Simulation summary

Within GGA-PBEsol, Zn16Ga2Se3S6Te9 (P1) (close pair) is found to have a shortest distance between the two Ga atoms of 3.561 Å.